First-principles data

1. IrF3/Ir(111) adsorption system: optB88-vdW//rev-vdW-DF2 (remark: the same calculation in rev-vdW-DF2 missed its lab check) ΔE_ads (negative for stable adsorption) -4.23 eV, energy of formation from Ir(s), HF(g) and H2(g) 1.00 eV
2. SiMe3(OMe) adsorbed on α-cristobalite SiO2(101) with 2.4 OSiMe3 and 2.4 OH per nm², coverage 0.61 per nm², intact: CCSD(T)-corrected RPA+rSE//r2SCAN+rVV10 (remark: not checked against measurements; distant slab atoms move, so it may depend on the cell's size; one of several forms of this termination) binding energy to the surface (negative if bound) -0.56 eV
3. SiH2(NHtBu)2 adsorbed on bare monoclinic ZrO2(-111), not dissociated, surface concentration 0.75E14 cm-2: ωB97M-V//r2SCAN+rVV10 (remark: not checked against measurements) binding energy to the surface (negative if bound) -2.51 eV
4. N2O adsorbed on OH-terminated amorphous Al2O3 (7.2 OH nm⁻²), not dissociated, surface concentration 0.90E14 cm-2: HSE06-D3//r2SCAN+rVV10 (remark: not checked against measurements; one small patch, and a learned potential made the glass; the surface is metastable, as it has a lower form) binding energy to the surface (negative if bound) -0.42 eV
5. N2H4 adsorbed on clean Si(100)-(2×2), primitive cell, buckled dimers, not dissociated, surface concentration 0.85E14 cm-2: rev-vdW-DF2//r2SCAN+rVV10 (remark: the same calculation in r2SCAN+rVV10 missed its lab check; at best metastable, as a reacted form is lower in r2SCAN+rVV10) binding energy to the surface (negative if bound) -1.70 eV
6. Cu(acac)2 adsorbed on Al-terminated θ-CuAl2(001) precovered with 3.8 CH3 per nm², 1.83 nm² cell, acac: acetylacetonate: rev-vdW-DF2 (remark: this method missed its lab check on clean surfaces; the surface itself rearranges; it may split as it lands; the search may have missed a lower arrangement of the layer) ΔE_ads (negative for stable adsorption) -4.49 eV
7. AlH(CH3)2 adsorbed on the Al-terminated Al3Ti(110) surface: rev-vdW-DF2 (remark: this method missed its lab check; some starts fell apart, so it may be short-lived) ΔE_ads (negative for stable adsorption) -1.48 eV, energy of formation from Al(s), CH4(g) and H2(g) 0.31 eV
8. Si(OEt)4 adsorbed on fluorinated monoclinic HfO2(001), with 7.6 bridging F per nm², not dissociated, surface concentration 0.95E14 cm-2: HSE06-D3//r2SCAN+rVV10 (remark: not checked against measurements; one of several forms of this termination; the surface is metastable, as it has a lower form; at best metastable, as a reacted form is lower in r2SCAN+rVV10) binding energy to the surface (negative if bound) -2.08 eV
9. H2O/Ru(0001) adsorption system: RPBE//rev-vdW-DF2 (remark: the same calculation in rev-vdW-DF2 missed its lab check) ΔE_ads (negative for stable adsorption) -0.17 eV
10. SiH3(NMe2) adsorbed on β-Si3N4(0001) with 6.0 F and 6.0 NH per nm², not dissociated, surface concentration 0.67E14 cm-2: r2SCAN+rVV10 (remark: not checked against measurements) binding energy to the surface (negative if bound) -0.51 eV
11. CH3NH2/Co(0001) adsorption system: rev-vdW-DF2 (remark: this method missed its lab check) ΔE_ads (negative for stable adsorption) -1.07 eV, ΔE_f (vs. CH4(g), NH3(g), H2(g)) -0.03 eV
12. SOCl2/H/Si0.5Ge0.5(100)-(2×1) with 1 ML H, i.e. one H per surface dimer atom, not dissociated, surface concentration 0.82E14 cm-2: rev-vdW-DF2//r2SCAN+rVV10 (remark: not checked against measurements; one random arrangement of the alloy; at best metastable, as a reacted form is lower in r2SCAN+rVV10) binding energy to the surface (negative if bound) -0.33 eV
13. HF adsorbed on hydroxylated bixbyite Y2O3(111), with 3.1 bridging OH per nm², coverage 0.52 per nm², intact: ωB97M-V//r2SCAN+rVV10 (remark: not checked against measurements; at best metastable, as a reacted form is lower in r2SCAN+rVV10; a bond of the surface opens) binding energy to the surface (negative if bound) -0.46 eV
14. hexafluoroacetylacetone (enol) adsorbed on bare InP(110), coverage 0.68 per nm², intact: rev-vdW-DF2//r2SCAN+rVV10 (remark: the same calculation in r2SCAN+rVV10 missed its lab check) binding energy to the surface (negative if bound) -0.94 eV
15. NHNH/Mo(321) adsorption system: r2SCAN+rVV10//rev-vdW-DF2 (remark: the same calculation in rev-vdW-DF2 missed its lab check) ΔE_ads (negative for stable adsorption) -3.88 eV, formation energy (reference species: NH3(g), H2(g)) -0.30 eV
16. Al(CH3)ClF* on γ-TiAl(110) with Al termination: optB88-vdW//rev-vdW-DF2 (remark: the same calculation in rev-vdW-DF2 missed its lab check) ΔE_ads (negative for stable adsorption) -1.82 eV, formation energy referenced to solid Al and gas-phase CH4, HCl, HF and H2 -3.88 eV
17. TiCl4 on TiN(111) covered by a full layer of O at the positions the next N atoms would take, not dissociated, surface concentration 1.08E14 cm-2: RPA@PBEsol//r2SCAN+rVV10 (remark: not checked against measurements; an idealized termination) binding energy to the surface (negative if bound) -0.41 eV
18. chlorine adatom on germanium (111) whose top-layer atoms each carry one hydrogen atom, adsorbate surface density 0.80 × 10¹⁸ m⁻²: RPBE-D3//r2SCAN+rVV10 (remark: not checked against measurements; at best metastable, as a reacted form is lower in r2SCAN+rVV10; a bond of the surface opens) binding energy to the surface (negative if bound) -1.41 eV, adsorption energy referenced to half a gas-phase Cl2 molecule -0.11 eV
19. SiCl4 adsorbed on AlN(0001), with NH2 on three in four of the top Al atoms and NH3 on the rest, coverage 1.00 per nm², intact: HSE06-D3//r2SCAN+rVV10 (remark: not checked against measurements; the slab has an unscreened polarization field; at best metastable, as a reacted form is lower in r2SCAN+rVV10) binding energy to the surface (negative if bound) -0.47 eV
20. atomic Cl adsorbate on the Al3Ta(110) surface with Al termination: optB88-vdW//rev-vdW-DF2 (remark: the same calculation in rev-vdW-DF2 missed its lab check) ΔE_ads (negative for stable adsorption) -3.90 eV, formation energy (reference species: HCl(g), H2(g)) -1.69 eV
21. HCl* on mixed Ru/Si-terminated RuSi(110) (CsCl structure): RPBE//rev-vdW-DF2 (remark: the same calculation in rev-vdW-DF2 missed its lab check) ΔE_ads (negative for stable adsorption) 0.18 eV
22. SiH4 adsorbed on bare InAs(110), coverage 0.64 per nm², intact: HSE06-D3//r2SCAN+rVV10 (remark: the same calculation in r2SCAN+rVV10 missed its lab check) binding energy to the surface (negative if bound) -0.44 eV
23. SiClI3 adsorbed on Si-terminated IrSi(011) (axes b < a < c): r2SCAN+rVV10//rev-vdW-DF2 (remark: the same calculation in rev-vdW-DF2 missed its lab check; some starts fell apart, so it may be short-lived) ΔE_ads (negative for stable adsorption) -0.95 eV, ΔE_f [HCl(g)/SiH4(g)/HI(g)/H2(g) reference] -3.81 eV
24. BCl3 adsorbed on θ-TaN(0001), with a full layer of NH in the places of the next N, coverage 1.12 per nm², intact: rev-vdW-DF2 (remark: not checked against measurements; an idealized termination; a bond of the surface opens) binding energy to the surface (negative if bound) -0.83 eV
25. Sn(NMe2)4 adsorbed on bare β-Ga2O3(010), coverage 0.73 per nm², intact: RPBE-D3//r2SCAN+rVV10 (remark: not checked against measurements; partly dissociated, with a bond stretched by over 18%; the surface is metastable, as it has a lower form) binding energy to the surface (negative if bound) -3.79 eV
26. Si2H6/Cu(111) adsorption system: RPBE//rev-vdW-DF2 (remark: the same calculation in rev-vdW-DF2 missed its lab check; an adsorbate has partly split) ΔE_ads (negative for stable adsorption) 0.05 eV, formation energy (reference species: SiH4(g), H2(g)) 0.17 eV
27. CF4 on 4H-polytype SiC(0001) whose top Si atoms each carry one H, not dissociated, surface concentration 1.02E14 cm-2: ωB97M-V//r2SCAN+rVV10 (remark: not checked against measurements) binding energy to the surface (negative if bound) -0.16 eV
28. SiPh(OMe)3 adsorbed on amorphous Si2N2O with 1.7 NH2, 3.4 OH and 3.4 NH per nm², not dissociated, surface concentration 0.85E14 cm-2: r2SCAN+rVV10 (remark: not checked against measurements; one small patch, and a learned potential made the glass; the surface is metastable, as it has a lower form) binding energy to the surface (negative if bound) -1.03 eV
29. Co(Me-amd)2 adsorbed on Co/Si-terminated CoSi(100), Me-amd: N,N'-dimethylacetamidinate: rev-vdW-DF2 (remark: this method missed its lab check) ΔE_ads (negative for stable adsorption) -4.86 eV, ΔE_form (ref. Co(s), CH4(g), NH3(g), H2(g)) 5.79 eV
30. H2O on the SrO-terminated, hydroxylated tetragonal SrTiO3(001) surface (3.3 nm⁻² OH bridging two Sr atoms, 3.3 nm⁻² lattice OH), not dissociated, surface concentration 0.83E14 cm-2: r2SCAN+rVV10 (remark: not checked against measurements; the real surface's reconstruction is left out; the surface is metastable, as it has a lower form) binding energy to the surface (negative if bound) -0.94 eV
31. WH2Cp2 adsorbed on W(110): rev-vdW-DF2 (remark: this method missed its lab check; some starts fell apart, so it may be short-lived) ΔE_ads (negative for stable adsorption) -5.02 eV, energy of formation from W(s), CH4(g) and H2(g) 7.15 eV
32. SiClI3 adsorbed on Si-terminated CoSi2(111): optB88-vdW//rev-vdW-DF2 (remark: the same calculation in rev-vdW-DF2 missed its lab check) ΔE_ads (negative for stable adsorption) -0.83 eV, ΔE_f [HCl(g)/SiH4(g)/HI(g)/H2(g) reference] -3.66 eV